First-principles data

Compound, Space group, Method, ε∞ (r2SCAN)
Ba2BiTaO6, R-3, DFT-r2SCAN, 5.14
potassium niobium nitride (KNbN2), "I-42d, #122", DFT-r2SCAN, 5.87
silver cadmium tantalum sulfide (AgCdTaS4), "I222, #23", DFT-r2SCAN, 5.32
sodium magnesium tin sulfide (Na2MgSnS4), "I-4, #82", DFT-r2SCAN, 3.96
strontium zinc phosphide (Sr2ZnP2), "Pmmn, #59", DFT-r2SCAN, 8.23
thallium radium niobium oxide (TlRa2NbO6), "Fm-3m, #225", DFT-r2SCAN, 5.19
sodium samarium selenide (NaSmSe2), "R-3m, #166", DFT-r2SCAN, 5.61
Cs2HfI6, Fm-3m, DFT-r2SCAN, 4.04